Computed values

At the GGA-PBEsol level, a sheet of MgSc2Se4 shows an ionization potential (IP) of 5.6 eV.

At the HSE06@PBE level, a 2D sheet of W2Mo2Se3STe4 (ε_biax = +0.5% in plane) (remark: doubtful) shows an ionization potential (IP) of 5.6 eV.

According to PBE+D4, a 2D sheet of Bi4O3Te3 has an ionization potential (IP) of 5.2 eV.

According to rSCAN, a 2D sheet of cadmium oxide (ε_biax = +1.2% in plane) has an ionization potential (IP) of 4.4 eV.